DFT results

Q: What does GGA-PBEsol give for KNbO₃ perovskite (Cm phase, (001) film biaxially strained by -1%, pseudocubic setting with a ≤ b) (remark: not checked against measurements; functionals give different space groups)?
A: The mean polar displacement of Nb along a is 0.056 Å, the mean polar displacement of Nb along b is 0.056 Å and the mean polar displacement of Nb along c is 0.162 Å.